Task: estimate the r2SCAN result for LaCuZnP2 (P3m1, no. 156) (T = 600 K).
Answer: phononic part of the thermal conductivity for heat flow along the crystallographic a axis 2.8 W/(m K), κL,b 2.8 W/(m K) and lattice thermal conductivity along the c axis 1.3 W/(m K)

Q: What does HSE06 + spin-orbit coupling give for holes in BiCdSe2I (C2/m)?
A: The Seebeck coefficient at 600 K and a carrier concentration of 1e+18 cm⁻³ is 726 μV K⁻¹, the Seebeck coefficient at 600 K and a carrier concentration of 1e+19 cm⁻³ is 528 μV K⁻¹, the Seebeck coefficient at 600 K and a carrier concentration of 1e+20 cm⁻³ is 336 μV K⁻¹ and the Seebeck coefficient at 600 K and a carrier concentration of 1e+21 cm⁻³ is 164 μV K⁻¹.

Task: estimate the r²SCAN + spin-orbit coupling result for Ga4Sb3As (I-42m) (remark: The undoped crystal's own electrons and holes change the coefficient by 10 μV/K or more up to 10¹⁸ per cm³ at 600 K and up to 10¹⁹ at 900 K, and the second set's often at heavier doping and lower temperature too. Those values, of which some even have their sign reversed, hang on the gap, and on giving electrons and holes the same relaxation time. r2SCAN usually makes a gap too narrow. HSE06 gives these bands a gap of 0.73 eV).
Answer: undoped conductivity σ divided by scattering time τ at 300 K 0.0013 ×10¹⁸ per Ω m s, undoped conductivity σ divided by scattering time τ at 600 K 0.10 ×10¹⁸ per Ω m s and undoped conductivity σ divided by scattering time τ at 900 K 0.64 ×10¹⁸ per Ω m s

Task: estimate the r²SCAN + spin-orbit coupling result for holes in C12H14O16Zn3 (zinc citrate dihydrate) (P-1, no. 2) (remark: The holes are so heavy that they may hop rather than move in bands, which the calculation assumes).
Answer: Seebeck coefficient at 900 K and a carrier concentration of 1e+18 cm⁻³ 742 μV K⁻¹, Seebeck coefficient at 900 K and a carrier concentration of 1e+19 cm⁻³ 544 μV K⁻¹, Seebeck coefficient at 900 K and a carrier concentration of 1e+20 cm⁻³ 344 μV K⁻¹ and Seebeck coefficient at 900 K and a carrier concentration of 1e+21 cm⁻³ 133 μV K⁻¹